Computed values

formula, system, method, remark, result
amorphous indium gallium zinc oxide with an atomic ratio of In:Ga:Zn = 4:2:3, "In atom (bonded to 5 O; 2.88 Å from the defect) at an O vacancy holding one H (charge -1; as H on metal; the missing O was bonded to 1 In, 1 Ga and 1 Zn; nearest metals Ga at 1.4 Å, In at 1.8 Å, Zn at 2.2 Å, In at 3.2 Å and Zn at 3.3 Å)", HSE06 on r2SCAN geometries, "such values missed their lab check, which had only other elements; a learned potential made the glass; it may ionize in a larger cell; metals trap two of the electrons, and in HSE06 such forms are almost never as stable as charge +1", quadrupole coupling C_Q of ¹¹⁵In -121 MHz
amorphous InGaZnO4, "In atom (bonded to 6 O; 3.30 Å from the defect) at an O vacancy holding two H (charge 0; as two H on metals; the missing O was bonded to 2 In and 1 Zn; nearest metals In at 2.0 Å, In at 2.4 Å, Zn at 3.2 Å, Ga at 3.3 Å and Ga at 3.6 Å)", r2SCAN, "such values missed their lab check, which had only other elements; a learned potential made the glass", quadrupole coupling C_Q of ¹¹⁵In -216 MHz; field-gradient asymmetry η 0.22
amorphous In-Ga-Zn oxide (In:Ga:Zn = 10:1:1), "In atom (bonded to 6 O; 3.62 Å from the defect) at interstitial H (charge -1; as H on metal; nearest metals In at 1.8 Å, In at 2.0 Å, Ga at 3.2 Å, In at 3.3 Å and Zn at 3.5 Å)", r2SCAN, "such values missed their lab check, which had only other elements; a learned potential made the glass; usually not the lowest form at this charge", quadrupole coupling C_Q of ¹¹⁵In 194 MHz; field-gradient asymmetry η 0.42
a-InGaO (In:Ga = 2:1), "In atom (bonded to 6 O at 2.00 to 2.46 Å), defect-free, melt-quenched sample 2", LAK on r2SCAN geometries, "such values missed their lab check, which had only other elements; a learned potential made the glass", quadrupole coupling C_Q of ¹¹⁵In -302 MHz
amorphous indium gallium zinc oxide with an atomic ratio of In:Ga:Zn = 4:1:1, "In atom (bonded to 5 O; 3.98 Å from the defect) (the lower in coupling of 2 such) at an O vacancy (charge 0; the missing O was bonded to 2 In and 1 Ga; nearest metals In at 1.6 Å, In at 1.8 Å, Ga at 2.8 Å, In at 3.2 Å and In at 3.9 Å)", LAK on r2SCAN geometries, "such values missed their lab check, which had only other elements; a learned potential made the glass; includes a lasting rearrangement of the glass; the sign means little, as η is near 1", quadrupole coupling C_Q of ¹¹⁵In -308 MHz
amorphous indium gallium zinc oxide with an atomic ratio of In:Ga:Zn = 1:1:2, "In atom (bonded to 6 O; 3.99 Å from the defect) at interstitial H (charge -1; as H on metal; nearest metals Ga at 1.6 Å, Zn at 1.9 Å, Zn at 2.3 Å, In at 3.0 Å and Zn at 3.2 Å)", HSE06 on r2SCAN geometries, "such values missed their lab check, which had only other elements; a learned potential made the glass; usually not the lowest form at this charge; includes a lasting rearrangement of the glass; the sign means little, as η is near 1", quadrupole coupling C_Q of ¹¹⁵In 235 MHz
a-InGaO (In:Ga = 1:1), "In atom (with a share of the trapped electrons; neighbours O at 2.16, 2.18, 2.23 and 2.32 Å; nearest metal In at 2.94 Å; 2.05 Å from the defect) at an O vacancy (charge 0; the missing O was bonded to 4 In; nearest metals In at 1.7 Å, In at 2.1 Å, In at 2.5 Å, In at 2.6 Å and Ga at 3.8 Å)", LAK on r2SCAN geometries, "such values missed their lab check, which had only other elements; a learned potential made the glass; includes a lasting rearrangement of the glass", quadrupole coupling C_Q of ¹¹⁵In 330 MHz; field-gradient asymmetry η 0.29
amorphous indium gallium zinc oxide with an atomic ratio of In:Ga:Zn = 3:1:1, "In atom (neighbours O at 2.08, 2.20, 2.22, 2.25 and 2.46 Å; H at 1.79 Å; nearest metal Zn at 2.87 Å; 1.79 Å from the defect) at interstitial H (charge -1; as H on metal; nearest metals In at 1.8 Å, Zn at 1.9 Å, Ga at 2.7 Å, In at 2.9 Å and In at 3.3 Å)", HSE06 on r2SCAN geometries, "such values missed their lab check, which had only other elements; a learned potential made the glass; usually not the lowest form at this charge", quadrupole coupling C_Q of ¹¹⁵In -355 MHz; field-gradient asymmetry η 0.64
amorphous In-Ga-Zn oxide (In:Ga:Zn = 5:1:3), "In atom (bonded to 5 O; 3.37 Å from the defect) at interstitial H (charge +1; as a hydroxyl; nearest metals Zn at 2.4 Å, In at 2.5 Å, In at 2.8 Å, In at 3.0 Å and In at 3.1 Å)", r2SCAN, "such values missed their lab check, which had only other elements; a learned potential made the glass", quadrupole coupling C_Q of ¹¹⁵In 395 MHz; field-gradient asymmetry η 0.30
amorphous In2O3, "In atom (with a share of the trapped electrons; neighbours O at 2.10, 2.16, 2.25 and 2.43 Å; nearest metal In at 2.86 Å; 1.75 Å from the defect) at an O vacancy (charge 0; the missing O was bonded to 3 In; nearest metals In at 1.8 Å, In at 1.8 Å, In at 2.5 Å, In at 3.4 Å and In at 3.7 Å)", LAK on r2SCAN geometries, "such values missed their lab check, which had only other elements; a learned potential made the glass", quadrupole coupling C_Q of ¹¹⁵In -257 MHz; field-gradient asymmetry η 0.61
amorphous indium gallium zinc oxide with an atomic ratio of In:Ga:Zn = 1:3:6, "In atom (bonded to 5 O; 3.93 Å from the defect) at an O vacancy (charge 0; the missing O was bonded to 1 Ga and 2 Zn; nearest metals Zn at 1.6 Å, Ga at 1.6 Å, Zn at 2.2 Å, Zn at 2.6 Å and Ga at 3.3 Å)", HSE06 on r2SCAN geometries, "such values missed their lab check, which had only other elements; a learned potential made the glass", quadrupole coupling C_Q of ¹¹⁵In 158 MHz
amorphous indium gallium zinc oxide with an atomic ratio of In:Ga:Zn = 5:1:6, "In atom (bonded to 4 O at 2.04 to 2.12 Å), defect-free, melt-quenched sample 4", r2SCAN, "such values missed their lab check, which had only other elements; a learned potential made the glass; the sign means little, as η is near 1", quadrupole coupling C_Q of ¹¹⁵In -233 MHz; field-gradient asymmetry η 0.96
a-InZnO (In:Zn = 1:3), "In atom (bonded to 6 O at 2.08 to 2.43 Å), defect-free, melt-quenched sample 3", r2SCAN, "such values missed their lab check, which had only other elements; a learned potential made the glass", quadrupole coupling C_Q of ¹¹⁵In 283 MHz; field-gradient asymmetry η 0.21